Computed values

When TaPd2Zn [No. 123] is calculated with PET-OMat-S (machine-learned potential) (remark: without LO-TO splitting), the maximum zone-center phonon frequency (no LO-TO splitting) is 201 cm⁻¹.
When Na substituting for Cd in CdIn2O4 [I41/amd] (1 in 4) is calculated with r²SCAN, the cell spin magnetic moment is 1 Bohr magnetons and the largest local magnetic moment (spin contribution) is 0.137 Bohr magnetons.